Simulation summary

At the r2SCAN+rVV10 level, the band of the Si-O stretch of OH bonded to Si (mixed with the motion of the slab's own bonds; the lower in wavenumber of 2 such; one mode per cell) at the reacting site before the step Hf-O-H* + SiMe3(NMe2) → Hf-O-SiMe3* + HNMe2 (earlier: HfCl4 binds at O-H and loses Cl as HCl, then H2O replaces the grafted group's Cl with OH, releasing HCl (three times)) on OH-terminated α-cristobalite SiO2(101) with 4.9 single Si-OH groups per nm² (in-plane cell area of 1.6 nm²) (remark: not checked against measurements) shows an infrared intensity per cell for polarization perpendicular to the surface of 58 km/mol.